Simulation summary

* CSi5 (space group I-4m2): MEAM (force field) volume 16.8 Å³/atom
* orthorhombic ordered W$_{0.25}$Mo$_{0.75}$Te$_2$ (space group No. 25), +1% strain applied along the [100] axis: rev-vdW-DF2 longest distance from Te to its first shell of neighbours 2.741 Å, mean transverse strain -0.210 %
* triclinic NaFe$_2$Ge$_3$O$_9$ (space group No. 2): r2SCAN magnetic moment 0.05 μB/atom
* trigonal TiAsCl (space group No. 156), under biaxial strain of +1% in the (0001) plane: PBEsol0 calculated band gap 1.99 eV